Simulation summary

harmonic transition-state theory on rev-vdW-DF2 gives the reaction WO₂Cl₂* + H* → WO₂Cl* + HCl* on the W(110) surface (remark: this method missed its lab check on barriers; probably too high; no saddle, and the path may rise further) a log10 of the backward rate constant in s⁻¹ (300 °C, per site at unit coverages) of 9.9.

harmonic transition-state theory on rev-vdW-DF2 gives the reaction Zn(Me-amd)(C2H5)* → Zn(C2H5)* + Me-amd* on Ru(0001) (Me-amd: N,N'-dimethylacetamidinate) (remark: this method missed its lab check on barriers; no saddle, as the path falls straight to the products; a reactant or product has no intact minimum) a log10 of the backward rate constant in s⁻¹ (300 °C, per site at unit coverages) of 9.1.

harmonic transition-state theory on optB88-vdW//rev-vdW-DF2 gives the reaction Al(Me-amd)Cl2* → AlCl2* + Me-amd* on Al/Ir-terminated IrAl(110) (Me-amd: N,N'-dimethylacetamidinate) (remark: the same calculation in rev-vdW-DF2 missed its lab check on barriers; a lower minimum than the products' lies just after the saddle) a log10 of the backward rate constant in s⁻¹ (300 °C, per site at unit coverages) of 13.1.

harmonic transition-state theory on RPBE//rev-vdW-DF2 gives POF₃* dissociation to PF₃* + O* at the (111) surface of rhodium a log10 of the backward rate constant in s⁻¹ (300 °C, per site at unit coverages) of 4.3 and a log10 of the reaction probability per collision from the gas (300 °C) of -9.0.

harmonic transition-state theory on rev-vdW-DF2 gives the reaction Al(CH3CH(CH2)CH3)2(hfac)* → Al(CH3CH(CH2)CH3)2* + hfac* on Al-terminated θ-CuAl2(001) (hfac: hexafluoroacetylacetonate) (remark: this method missed its lab check on barriers; the surface itself rearranges; DFT didn't follow the whole path) a log10 of the backward rate constant in s⁻¹ (300 °C, per site at unit coverages) of 6.5.

harmonic transition-state theory on RPBE//rev-vdW-DF2 predicts that the reaction I2* → 2 I* on N-terminated ε-TaN(10-11) (remark: no saddle, as the path falls straight to the products; a reactant or product has no intact minimum) has a log10 of the backward rate constant in s⁻¹ (300 °C, per site at unit coverages) of -11.8.

harmonic transition-state theory on RPBE//rev-vdW-DF2 predicts that Zn(C₂H₅)(acac)(ads) → Zn(C₂H₅)(ads) + acac(ads) on Cu(111) (acac: acetylacetonate) has a log10 of the backward rate constant in s⁻¹ (300 °C, per site at unit coverages) of 10.5 and a log10 of the reaction probability per collision from the gas (300 °C) of -12.5.

harmonic transition-state theory on rev-vdW-DF2 gives the Al(C₂H₅)₂ + RhCl₃ → Al(C₂H₅)₂Cl + RhCl₂ reaction with all species adsorbed on Al/Rh-terminated RhAl(110) (remark: this method missed its lab check on barriers; no saddle, as the path falls straight to the products) a log10 of the backward rate constant in s⁻¹ (300 °C, per site at unit coverages) of 5.2.

harmonic transition-state theory on r²SCAN+rVV10//rev-vdW-DF2 gives the surface reaction Mo(NH₂)Br(ads) → Mo(NH)Br(ads) + H(ads) on the Mo/N-terminated (001) plane of β-Mo₂N (remark: the same calculation in rev-vdW-DF2 missed its lab check on barriers) a log10 of the backward rate constant in s⁻¹ (300 °C, per site at unit coverages) of 1.4.

harmonic transition-state theory on rev-vdW-DF2 predicts that the reaction TiCpCl2* + AlH(CH3)2Cl* → TiHCpCl2* + Al(CH3)2Cl* on Al-terminated Al3Ti(110) (remark: this method missed its lab check on barriers; an adsorbate has partly split; a much lower path may exist) has a log10 of the backward rate constant in s⁻¹ (300 °C, per site at unit coverages) of 2.5.

harmonic transition-state theory on RPBE//rev-vdW-DF2 predicts that the decomposition of chemisorbed or physisorbed SiHCH₂CHCH₂ to surface-bound SiCH₂CHCH₂ and H on Co/Si-terminated CoSi₂(110) (remark: the saddle has no imaginary mode on a rigid slab) has a log10 of the backward rate constant in s⁻¹ (300 °C, per site at unit coverages) of 11.2.

harmonic transition-state theory on RPBE//rev-vdW-DF2 predicts that the reaction Mo(PhEt)2* → Mo(cyclo[C(CHCH3)CHCHCHCHCH])(PhEt)* + H* on Mo(110) precovered with 9.1 O per nm² (1.75 nm² cell, PhEt: ethylbenzene) has a log10 of the backward rate constant in s⁻¹ (300 °C, per site at unit coverages) of 2.0.

harmonic transition-state theory on RPBE//rev-vdW-DF2 predicts that the reaction between adsorbed H₂O and one chlorine adatom yielding surface-bound HCl and OH on the Si-terminated (011) face of PtSi (axes chosen so that b < a < c) has a log10 of the backward rate constant in s⁻¹ (300 °C, per site at unit coverages) of 11.1.

harmonic transition-state theory on RPBE//rev-vdW-DF2 predicts that the reaction CO* → C* + O* on Al/Ni-terminated NiAl(110) precovered with 8.5 CO per nm² (lateral cell area: 0.94 nm²) (remark: the surface itself rearranges; the barrier may be too high, as the path starts above the reactants' lowest state; the saddle has no imaginary mode on a rigid slab; the saddle is mainly another motion than the bond's breaking) has a log10 of the backward rate constant in s⁻¹ (300 °C, per site at unit coverages) of -3.8.

harmonic transition-state theory on optB88-vdW//rev-vdW-DF2 gives the reaction NbCl2* → NbCl* + Cl* on Si-terminated NbSi2(10-12) (remark: the same calculation in rev-vdW-DF2 missed its lab check on barriers; the saddle has no imaginary mode on a rigid slab) a log10 of the backward rate constant in s⁻¹ (300 °C, per site at unit coverages) of 9.1.

harmonic transition-state theory on RPBE//rev-vdW-DF2 predicts that the MoSi₂(10-11) surface reaction SiCl₃I* → SiCl₂I* + Cl* (hexagonal crystal structure, Si-terminated slab) (remark: the surface itself rearranges) has a log10 of the backward rate constant in s⁻¹ (300 °C, per site at unit coverages) of -1.3 and a log10 of the reaction probability per collision from the gas (300 °C) of -17.7.

harmonic transition-state theory on r²SCAN+rVV10//rev-vdW-DF2 predicts that H loss from CH₂NH* to give CHNH* and H* on Si-terminated C49-TiSi₂(021) (a axis shortest, b axis longest) (remark: the same calculation in rev-vdW-DF2 missed its lab check on barriers) has a log10 of the backward rate constant in s⁻¹ (300 °C, per site at unit coverages) of 6.6 and a log10 of the reaction probability per collision from the gas (300 °C) of 0.0.

harmonic transition-state theory on r²SCAN+rVV10//rev-vdW-DF2 gives the reaction CoCl2* + SiCl3* → CoCl* + SiCl4* on Co/Si-terminated CoSi(100) (remark: the same calculation in rev-vdW-DF2 missed its lab check on barriers; the energy of spin polarization is rev-vdW-DF2's; a lower minimum than the products' lies just after the saddle; the slab's lower magnetic state isn't used) a log10 of the backward rate constant in s⁻¹ (300 °C, per site at unit coverages) of 13.1.

harmonic transition-state theory on r²SCAN+rVV10//rev-vdW-DF2 gives *CH₂OH → *HCHO + *H on Al₃Ta(110) (Al-terminated) (remark: the same calculation in rev-vdW-DF2 missed its lab check on barriers; a lower minimum than the products' lies just after the saddle) a log10 of the backward rate constant in s⁻¹ (300 °C, per site at unit coverages) of 8.0.

harmonic transition-state theory on rev-vdW-DF2 gives the reaction Ni(NO)* → Ni* + NO* on Si-terminated NiSi2(111) (remark: this method missed its lab check on barriers; the surface itself rearranges; a lower minimum than the products' lies just after the saddle) a log10 of the backward rate constant in s⁻¹ (300 °C, per site at unit coverages) of 7.2.

harmonic transition-state theory on rev-vdW-DF2 predicts that the dissociation of SiH₃OC(CH₃)(CHC(CH₃)(O))* into SiH₂OC(CH₃)(CHC(CH₃)(O))* and H* on Ru/Si-terminated RuSi(110) (CsCl structure) (remark: this method missed its lab check on barriers; it probably has a faster way to split) has a log10 of the backward rate constant in s⁻¹ (300 °C, per site at unit coverages) of 10.1 and a log10 of the reaction probability per collision from the gas (300 °C) of 0.0.

harmonic transition-state theory on RPBE//rev-vdW-DF2 gives the reaction Si3H8* + Cl* → SiH3SiH2SiH2* + HCl* on Si-terminated ZrSi2(021) (axes c < a < b) (remark: probably too high; only an estimate, as no saddle converged; further bonds break past the saddle) a log10 of the backward rate constant in s⁻¹ (300 °C, per site at unit coverages) of 11.5.

harmonic transition-state theory on RPBE//rev-vdW-DF2 predicts that the reaction P2* → 2 P* on Ni-terminated δ-Ni2Si(100) (axes b < a < c) (remark: the surface itself rearranges; the saddle has no imaginary mode on a rigid slab; the barrier may be too low, as DFT didn't follow the whole path) has a log10 of the backward rate constant in s⁻¹ (300 °C, per site at unit coverages) of 4.3.

harmonic transition-state theory on r²SCAN+rVV10//rev-vdW-DF2 predicts that Br atom transfer from adsorbed SiBr₂I₂ to the Si-terminated (112) surface of tetragonal WSi₂, leaving SiBrI₂* (remark: the same calculation in rev-vdW-DF2 missed its lab check on barriers) has a log10 of the backward rate constant in s⁻¹ (300 °C, per site at unit coverages) of -1.9 and a log10 of the reaction probability per collision from the gas (300 °C) of 0.0.